{"compound": "P on Si's site near the interface of SiO2 on Si0.75Ge0.25(001) strained to Si", "system": "within a-SiO2, 1.1 Å beyond interface 1, first shell of 4 O", "method": "TASK", "remark": "one site in one model; one charge is only metastable; the same calculation in HSE06 missed its lab check", "(+1/0) charge transition level above the VBM of Si0.75Ge0.25 [eV]": 1.56, "(0/-1) charge transition level above the VBM of Si0.75Ge0.25 [eV]": -0.17}
{"compound": "B on Si's site with added H near the interface of pseudomorphic Si0.75Ge0.25 on Si(001)", "system": "7.6 Å into the Si0.75Ge0.25 from interface 1", "method": "r2SCAN meta-GGA", "remark": "one site in one model; a metastable level in HSE06; the passivant doesn't stay bonded at the defect; the same calculation in HSE06 missed its lab check", "(-1/-2) charge transition level above the VBM of Si0.75Ge0.25 [eV]": 0.21}